compound & symmetry & functional & result \\
\hline
SnV4Se8 & F-43m & r2SCAN & mass per unit volume 5.40 g/cm3 \\
C8H10F3N3O4 & P1 & r²SCAN+rVV10 & effective mass mn* for electrons 3° away from [1−10] 12 m₀; me* at 28° from the (100) plane normal 17 m₀ \\
ordered Hf1.5Ti1.5In & #47 & r2SCAN & K0 101 GPa \\
BaHfP2 & #166 & r2SCAN & mean atomic volume 25 Å^3/atom \\
MoFe3 & Pm-3n & r2SCAN & magnetic moment per atom 1.5 μB/atom \\
K3Y3ZrS8 & R-3m & HSE06 & calculated smallest direct band-gap energy Eg,dir 2.79 eV; calculated band gap with SOC 2.76 eV \\
SbO2 & Pna21 & r2SCAN & elastic tensor component C44 56.6 GPa; elastic tensor component C55 62.9 GPa; elastic tensor component C66 105 GPa \\
SrCaZn2Ge2 & P-3m1 & r2SCAN & optical absorption per unit volume of a small spherical particle in water between 400 and 700 nm 16 μm²/μm³; optical absorption per unit volume of a small spherical particle in water between 700 and 1350 nm 2.1 μm²/μm³ \\